Pd2Sb (Cmc21) was studied in r²SCAN, where its dNN(Pd–Sb) equals 2.63 Å.